Simulation summary

## AlZr12Sn2RuO32 (Fmm2)
HSE results
calculated band gap: 2.65 eV

## LaTmSe3 (Cmcm)
HSE results
remark: 4f levels left out
calculated band gap: 1.13 eV

## Gd2ZrO5 (Cmcm)
HSE results
calculated band gap: 5.49 eV

## rutile HfO2 (P42/mnm)
HSE results
calculated band gap: 5.65 eV
measured: HfO2 (phase not stated): band gap 5.6 eV (approximate, gate dielectric)

## Ca2Os3Rh (P6_3/mmc)
r²SCAN results
calculated band gap: 0.00 eV

## boron monophosphide (R3m)
HSE results
calculated band gap: 2.01 eV
measured: BP (adamantine, F-43m): band gap 2.0 eV (300 K)

## Y3Sc2Ga3O12 (Ibca)
HSE results
calculated band gap: 5.81 eV

## Sc2GeO5 (C2/c)
HSE results
calculated band gap: 6.18 eV

## EuCu16Cd7Sn8Te24S8 (Cm)
r2SCAN+rVV10 results
calculated band gap: 0.00 eV

## inverse Heusler Fe2CoSi (F-43m)
HSE results
calculated band gap: 0.00 eV

## Ca15Al4Sb6Te12 (C2/m)
an optimally tuned hybrid with spin-orbit coupling results
calculated band gap: 1.41 eV

## Li4Ba3SrP4 (P-3m1)
HSE results
calculated band gap: 1.68 eV

## MgCd2ZnTe4 (I-4)
HSE results
calculated band gap: 2.08 eV

## GaAlTe2 (P-6m2)
HSE results
calculated band gap: 1.00 eV

## Ta2SiTe4 (P21/c)
HSE results
calculated band gap: 0.29 eV

## Cu3P4S3I3 (Pnma)
HSE results
calculated band gap: 2.50 eV